r²SCAN run on In8P4As3Sb [P3m1] finished: calculated electronic band gap = 0.0 eV
r²SCAN run on Pt4NiGa [Cmmm], spins ferromagnetic (remark: doubtful: it includes the strain energy of another functional's geometry) finished: ΔE_f = -0.4 eV atom⁻¹
HSE run on RbLiMoO4 [P63] finished: average volume per atom = 18 Å³/atom
PET-OMat-S (machine-learned potential) run on intermetallic Co2Au6Ni [Fmmm] finished: isotropic shear modulus μ (Hill approximation) = 29.79 GPa, Hill Young's modulus E_H = 83.38 GPa, polycrystalline Poisson's ratio ν (Hill average) = 0.399, speed of sound (longitudinal, polycrystalline) = 3.338 km/s, polycrystalline transverse sound velocity = 1.367 km/s, Debye characteristic temperature from elastic data = 183.9 K
DFT-LDA run on PtGe2SeTe2 [Imm2] finished: density of states within about 0.2 eV of the Fermi energy = 0.282 states/eV per atom
PET-OMat-S (machine-learned potential) run on intermetallic V7Zn [I4/mmm] (remark: without LO-TO splitting) finished: ω_max(Γ) = 269 cm-1
PBEsol+DMFT run on iron nickel sulfide Fe3NiS6 [R-3] finished: largest long-lived d-shell local moment in the paramagnetic state = 2.120 Bohr magnetons, largest equal-time local magnetic moment of any d shell = 2.522 Bohr magnetons
GGA-PBEsol run on lanthanum cerium copper oxide La3CeCu2O8 [Amm2], P = 6 GPa finished: first-shell Ce bond distance (max.) = 2.240 angstrom, volumetric strain = -3.640 %